{"formula": "4H-SiC with SiO2 films on its polar faces", "case": "Si atom (bonded to 3 C at 1.86 to 1.88 Å; 2.7 Å from the defect's centre; 0.9 Å into the 4H-SiC from the interface at the Si face (0001) of 4H-SiC) at interstitial H (charge 0; spin moment 1 μB; 1.2 Å into the amorphous SiO2 from the interface at the Si face (0001) of 4H-SiC) in a stack", "xc": "HSE06 ΔSCF", "remark": "atoms' shifts narrowly missed their lab check; one small model of the interface; the mean of any spin-split line; the frozen core made Si's shifts 12% too large in test molecules", "Si 2p core-level shift (CLS) referenced to the average binding energy inside the 4H-SiC with the defect absent [eV]": -0.42}
{"formula": "SiO2 on Si(111)", "case": "Si atom (bonded to 1 H at 1.47 Å and 3 O at 1.63 to 1.65 Å; 1.6 Å from the defect's centre; 2.6 Å into the amorphous SiO2 from the interface) at an O dangling bond (backed by one Si) (charge 0; spin moment 1 μB; 4.2 Å into the amorphous SiO2 from the interface) in a stack", "xc": "HSE06 ΔSCF", "remark": "atoms' shifts narrowly missed their lab check; one small model of the interface; the mean of any spin-split line; atoms move off their sites; the defect has rebonded away from its first site; the frozen core made Si's shifts 12% too large in test molecules", "Si 2p binding energy shift with respect to the same atom without the defect [eV]": 1.40}